GFN1-xTB (tight binding) predicts that Pb6SSe5 (C2/m) (+1% biaxial strain in the (100) plane) has an energy relative to the unstrained structure of 1.088 meV/atom and an avg. in-plane stress (+ = tension) of 0.750 GPa.